When the (11-20) surface plane of Ni4CaBaGe2 (P-6m2) (4.1 Å thick film) is calculated with HSE (remark: doubtful: it includes the strain energy of another functional's geometry), the surface energy is 1.09 J/m².

We ran PET-OMat-S (machine-learned potential) on BaHfAs2 (R-3m) and found that its bulk modulus is 65 GPa.

We ran WC on Rh15Ir2Pt19 (P-1) (far pair) and found that its density of states within about 0.4 eV of the Fermi level is 1.543 states/eV per atom.

We ran r2SCAN+SOC on In3CuPd12 (P4/mmm) and found that its density of states within about 0.4 eV of the Fermi level is 0.746 states/eV per atom.

We ran HSE12 on the (010) surface of Rb2CaSn2Se4 (C2/m) (4.2 Å film) and found that its electron affinity is 3.05 eV.

We ran GGA-PBEsol on the (11-20) surface of KOsF6 (R-3) (7.5 Å film) and found that its magnetic moment is 0.38 μB per atom.

When Sn2CoY6 (P31m) is calculated with r2SCAN+rVV10+SOC, the density of states within about 0.4 eV of the Fermi level is 1.133 states/eV per atom.

When the point defect Ag(Li) in Nb4LaLi3O12 (Im-3) (1 in every 6 substituted) is calculated with r²SCAN, the lattice constant a is 7.732 Å, the mean distance from the doped site to its 4 nearest neighbours is 2.313 Å and the change in volume per atom is 2.148 %.

When the (010) surface plane of InAgMg2S4 (Cm) (8.1 Å thick film) is calculated with HSE, the ionization energy is 6.39 eV.

When Te substituting for Se (next to 2 Al and 1 As) in AlAsSe3 (C2/m) (1 in 18) is calculated with DFT-LDA (remark: doubtful: it includes the strain energy of another functional's geometry), the substitution energy is 0.73 eV.

We ran r²SCAN on the point defect Vac(Ta)⁰ in Ta2TiK3O9 (P-3m1) (30 atoms per supercell) (remark: doubtful: the cell, or its vacuum, may be too small for this result) and found that its mean outward shift of the defect site's first shell of neighbours is 0.234 Å and its largest shift of a host atom is 0.706 Å.

When a nanosheet of ZnPS3 (R-3) (4 monolayers) is calculated with BEEF-vdW, the electron affinity is 4.43 eV.

When the point defect S(O) in BaH4O2Br2 (C2/c) (1 in every 16 substituted) is calculated with HSE, the substitution energy is 3.19 eV.

When the (101) surface plane of Zn5Zr4Ca (P4/mmm) (6.6 Å thick film) is calculated with r2SCAN+rVV10, the work function is 3.75 eV.

When the point defect Cl(Se) in SnAg2BaS3Se (P1) (1 in every 4 substituted) is calculated with SevenNet-0 (machine-learned potential), the substitution energy is -0.72 eV.

When the (100) surface of CaY3Zr2N6 (C2/m) (21.3 Å film) is calculated with HSE, the density of states within about 0.2 eV of the Fermi level is 0.119 states/eV per atom.